Q: What does GGA-PBEsol give for selenium on the oxygen site (site 1 of 4) in CaGa₄O₇ (C2/c) (1 of 14 replaced)?
A: The energy of substitution is 3.78 eV.